{"compound": "a shorted capacitor of polar (Pca21) Hf0.5Zr0.5O2 (001) between Al(110) electrodes", "system": "8 cation planes thick, ordered alloy, fcc Al strained to fit the film, abrupt single-domain model, polarization counted from cubic fluorite", "method": "TASK on r²SCAN+rVV10 geometries", "remark": "the same calculation in r2SCAN+rVV10 missed its lab check; the electrode is strained by up to 6.9%; an electrode reconstructed; includes any change in the interface's bonding", "change in electron Schottky barrier height on polarization reversal (P away from minus toward the electrode) [eV]": -0.44}
{"compound": "W(110)/wz-Al0.67Sc0.33N(0001)/W(110) heterostructure under short-circuit conditions", "system": "8 cation planes thick, ordered alloy with zigzag chains of the rarer cation, bcc W strained to fit the film, abrupt single-domain model, with 1/3 N added for each outermost cation at its top interface, at the bottom electrode", "method": "LDA on r²SCAN+rVV10 geometries", "remark": "the same calculation in r2SCAN+rVV10 missed its lab check; includes any change in the interface's bonding", "change in electron Schottky barrier height on polarization reversal (P away from minus toward the electrode) [eV]": -0.46}